Calculations on lead interstitial in amorphous SiO2 (charge +1, mean over cells) with r2SCAN (remark: this method missed its lab check; a learned potential made the glass) yield a migration energy barrier to a distance of 10 Å, referenced to the lowest site of 0.92 eV.

Calculations on an extra Co atom in hydrogenated amorphous silicon carbonitride (SiCN:H) with 39% H (charge +1, mean over cells) with DD-PBE0 on r2SCAN geometries (remark: not checked against measurements; the glass is a bond-switching model) yield a migration energy barrier to a distance of 10 Å, referenced to the lowest site of 1.60 eV.

With r2SCAN+rVV10 on r2SCAN geometries, we obtain for scandium interstitial in amorphous Si3N4 (charge +1, mean over cells) (remark: not checked against measurements; a learned potential made the glass; the guest binds to a flaw of the glass in some cells; a lower path may be missing) a migration energy barrier to a distance of 10 Å, referenced to the lowest site of 4.70 eV.

With PBEsol on r2SCAN geometries, we obtain for an extra Li atom in amorphous SiOCN with 11% H (charge +1, mean over cells) (remark: not checked against measurements; the glass is a bond-switching model) a migration energy barrier to a distance of 10 Å, referenced to the lowest site of 0.84 eV.

With r2SCAN+rVV10 on r2SCAN geometries, we obtain for lithium interstitial in amorphous Zr2Al2O7 (charge 0, mean over cells) (remark: not checked against measurements; a learned potential made the glass; a lower path may be missing; charge or spin leaves the guest in some cells) a migration energy barrier to a distance of 10 Å, referenced to the lowest site of 1.99 eV.

With r2SCAN+rVV10 on r2SCAN geometries, we obtain for indium interstitial in amorphous Si3N4 (charge +1, mean over cells) (remark: not checked against measurements; a learned potential made the glass; the guest binds to a flaw of the glass in some cells; charge or spin leaves the guest in some cells; a lower path may be missing) a migration energy barrier to a distance of 10 Å, referenced to the lowest site of 5.42 eV.

With DD-PBE0 on r2SCAN geometries, we obtain for lead interstitial in amorphous Al2O3 (charge +2, mean over cells) (remark: not checked against measurements; a learned potential made the glass; a lower path may be missing) a migration energy barrier to a distance of 10 Å, referenced to the lowest site of 4.55 eV.

Calculations on an extra Mo atom in fluorosilicate glass (SiOF) with 7% F (charge 0, mean over cells) with r2SCAN+rVV10 on r2SCAN geometries (remark: not checked against measurements; the glass is a bond-switching model; a saddle is unconfirmed) yield a migration energy barrier to a distance of 10 Å, referenced to the lowest site of 2.34 eV.

Calculations on potassium interstitial in amorphous AlN (charge +1, mean over cells) with r2SCAN+rVV10 on r2SCAN geometries (remark: not checked against measurements; a learned potential made the glass; a lower path may be missing) yield a migration energy barrier to a distance of 10 Å, referenced to the lowest site of 4.53 eV.

With PBEsol on r2SCAN geometries, we obtain for copper interstitial in amorphous As2Se3 (charge 0, mean over cells) (remark: not checked against measurements; a learned potential made the glass; charge or spin leaves the guest in some cells; the guest binds to a flaw of the glass in some cells) a migration energy barrier to a distance of 10 Å, referenced to the lowest site of 0.73 eV.

With PBEsol on r2SCAN geometries, we obtain for copper interstitial in amorphous Ga2O3 (charge +2, mean over cells) (remark: not checked against measurements; a learned potential made the glass; a lower path may be missing) a migration energy barrier to a distance of 10 Å, referenced to the lowest site of 2.86 eV.

With DD-PBE0 on r2SCAN geometries, we obtain for one Mo atom inserted into a silicon-rich a-SiN:H network containing 13% hydrogen (charge +1, mean over cells) (remark: not checked against measurements; the glass is a bond-switching model; an electronic state is unsure) a migration energy barrier to a distance of 10 Å, referenced to the lowest site of 3.14 eV.

Calculations on an interstitial Sn impurity in hydrogenated silicon carbonitride dielectric (amorphous SiCN:H, [H] = 39 at.%) (charge 0, mean over cells) with r2SCAN+rVV10 on r2SCAN geometries (remark: not checked against measurements; the glass is a bond-switching model; a lower path may be missing; an electronic state is unsure) yield a migration energy barrier to a distance of 10 Å, referenced to the lowest site of 2.66 eV.

With r2SCAN, we obtain for molybdenum interstitial in amorphous Si4O5N2 (charge +1, mean over cells) (remark: not checked against measurements; a learned potential made the glass; a saddle is unconfirmed; an electronic state is unsure) a migration energy barrier to a distance of 10 Å, referenced to the lowest site of 2.45 eV.

With DD-PBE0 on r2SCAN geometries, we obtain for an extra Li atom in porous organosilicate glass (SiCOH) with two methyl groups to three Si (charge 0, mean over cells) (remark: not checked against measurements; the glass is a bond-switching model) a migration energy barrier to a distance of 10 Å, referenced to the lowest site of 0.52 eV.

Calculations on an interstitial Ru impurity in hydrogenated silicon carbonitride dielectric (amorphous SiCN:H, [H] = 21 at.%) (charge 0, mean over cells) with HSE06 on r2SCAN geometries (remark: not checked against measurements; the glass is a bond-switching model; an electronic state is unsure; the guest binds to a flaw of the glass in some cells; a lower path may be missing) yield a migration energy barrier to a distance of 10 Å, referenced to the lowest site of 5.66 eV.